Task: estimate the r2SCAN+rVV10 result for Hf$_2$S$_2$Se$_4$V (P-3m1, #164).
Answer: volume 22.7 Å³/atom